{"compound": "the aqueous cleavage of the Si-Sn bond of Si(OH)3-SnH3 (a cluster model of SiGeSn) by water", "system": "3 further explicit waters, in pure water, an alternative to the lowest path found, associative path", "method": "r2SCAN-D4/SMD//B3LYP-D4", "remark": "this method missed its lab check", "Gibbs energy of activation at 25 °C taken as the largest increase from the reactants or any preceding minimum [kJ mol⁻¹]": 54.3}
{"compound": "HF-mediated Si–N bond breaking with H₃O⁺ participation in the Si(NHSiH₃)(OH)₂-NHSiH₃ cluster model of SiN_x in aqueous media", "system": "reactants plus 3 explicit H2O, preformed etchant complex conc. 1 M, associative mechanism, alt. to lowest path found", "method": "LC-ωPBE-D3(BJ)/SMD//B3LYP-D4", "remark": "this method missed its lab check; rough, as a constrained structure stands in for a saddle; ωB97M-V's Si-N barriers are far below those from measured etch rates", "Gibbs energy of activation at 25 °C taken as the largest increase from the reactants or any preceding minimum [kJ mol⁻¹]": 41.3}
{"compound": "HF attack on a Ge(OH)₃-SnH₃ cluster representing GeSn with Ge–Sn bond rupture in aqueous medium", "system": "microsolvated by 3 extra waters, 1 mol/L etchant, associative route", "method": "PBE0-D3(BJ)/SMD//B3LYP-D4", "remark": "this method missed its lab check", "Gibbs energy of activation at 25 °C taken as the largest increase from the reactants or any preceding minimum [kJ mol⁻¹]": 127.4, "common logarithm of the transition-state theory (TST) rate per bond per second in 1 molar etchant at 25 °C": -9.5}
{"compound": "reaction of H₃O⁺(aq) with the SiBN model cluster Si(NH₂)₃-NHBH₂ that hydrolyzes the Si–N bond", "system": "explicit solvation by 3 further H2O, 1 mol dm⁻³ etchant, associative mechanism as an alternative to the lowest route found", "method": "LC-ωPBE-D3(BJ)/SMD//B3LYP-D4", "remark": "this method missed its lab check; ωB97M-V's Si-N barriers are far below those from measured etch rates", "Gibbs energy of activation at 25 °C taken as the largest increase from the reactants or any preceding minimum [kJ mol⁻¹]": 129.9}
{"compound": "reaction of H₃O⁺(aq) with the SiBN model cluster B(OH)₂-NHSiH₃ that hydrolyzes the B–N bond", "system": "explicit solvation by 3 further H2O, 1 mol dm⁻³ etchant, associative mechanism as an alternative to the lowest route found", "method": "ωB97M-V/SMD//B3LYP-D4", "remark": "this method missed its lab check", "Gibbs energy of activation at 25 °C taken as the largest increase from the reactants or any preceding minimum [kJ mol⁻¹]": 48.4}
{"compound": "aqueous-phase Si–O bond scission in the SiO₂ cluster model SiF₃-OSiH₃ by HF in the presence of HCl", "system": "3 additional explicit water molecules, 1 M preassociated etchant, associative pathway", "method": "ωB97M-V/SMD//B3LYP-D4", "remark": "this method missed its lab check", "Gibbs energy of activation at 25 °C taken as the largest increase from the reactants or any preceding minimum [kJ mol⁻¹]": 39.9, "log10 of the per-bond transition state theory rate in s⁻¹ at 25 °C with 1 M preformed etchant complex": 5.8}
{"compound": "the aqueous cleavage of the Ge-Si bond of Ge(SiH3)(OH)2-SiH3 (a cluster model of SiGe) by HF", "system": "3 further explicit waters, etchant at 1 mol/L, associative path", "method": "ωB97M-V/SMD//B3LYP-D4", "remark": "this method missed its lab check; ωB97M-V's barriers for Ge and SiGe are far above those from measured etch rates", "Gibbs energy of activation at 25 °C taken as the largest increase from the reactants or any preceding minimum [kJ mol⁻¹]": 148.5, "common logarithm of the transition-state theory (TST) rate per bond per second in 1 molar etchant at 25 °C": -13.2, "per-bond log_10(k_TST/L mol⁻¹ s⁻¹) at 25 °C in the dilute limit": -13.2}
{"compound": "aqueous cleavage of the As-O bond of As(OH)2-OAs(OH)2 (a cluster model of the native oxide of a III-V compound of As) by OH⁻", "system": "microsolvated by 3 extra waters, 1 mol/L etchant, associative route", "method": "PBE0-D3(BJ)/SMD//B3LYP-D4", "remark": "this method missed its lab check", "Gibbs energy of activation at 25 °C taken as the largest increase from the reactants or any preceding minimum [kJ mol⁻¹]": 61.0, "common logarithm of the transition-state theory (TST) rate per bond per second in 1 molar etchant at 25 °C": 2.1}
{"compound": "the aqueous cleavage of the Si-N bond of Si(OH)3-N(SiH3)2 (a cluster model of silicon nitride) by F⁻", "system": "3 further explicit waters, etchant at 1 mol/L, an alternative to the lowest path found, associative path", "method": "r2SCAN-D4/SMD//B3LYP-D4", "remark": "this method missed its lab check; ωB97M-V's Si-N barriers are far below those from measured etch rates", "Gibbs energy of activation at 25 °C taken as the largest increase from the reactants or any preceding minimum [kJ mol⁻¹]": 70.2}
{"compound": "Si-C hydrolysis step in acidic wet etching of low-k OSG (modeled by the Si(OH)₂F-CH₃ cluster) with aqueous H₃O⁺", "system": "3 added explicit waters, c(etchant) = 1 mol/L, direct no-adduct path instead of the lowest path located", "method": "LC-ωPBE-D3(BJ)/SMD//B3LYP-D4", "remark": "this method missed its lab check; probably too high, as the hydronium must stay beside the bond", "Gibbs energy of activation at 25 °C taken as the largest increase from the reactants or any preceding minimum [kJ mol⁻¹]": 200.2}
{"compound": "hydrolysis of the Si–N bond in the silicon nitride cluster model Si(NH₂)₂(OH)-N(SiH₃)₂ by water in aqueous solution", "system": "3 additional explicit water molecules, pure water, associative pathway, not the lowest one found", "method": "r2SCAN-D4/SMD//B3LYP-D4", "remark": "this method missed its lab check; ωB97M-V's Si-N barriers are far below those from measured etch rates", "Gibbs energy of activation at 25 °C taken as the largest increase from the reactants or any preceding minimum [kJ mol⁻¹]": 72.2}
{"compound": "aqueous cleavage of the Si-O bond of Si(OH)2-O in the ring Si(OH)2O(Si(OH)2O) (a cluster model of strained SiO2) by F⁻", "system": "microsolvated by 3 extra waters, 1 mol/L etchant, associative route", "method": "DLPNO-CCSD(T)/CBS//B3LYP-D4 plus ωB97M-V/SMD solvation", "remark": "this method missed its lab check", "Gibbs energy of activation at 25 °C taken as the largest increase from the reactants or any preceding minimum [kJ mol⁻¹]": 26.6, "common logarithm of the transition-state theory (TST) rate per bond per second in 1 molar etchant at 25 °C": 8.1}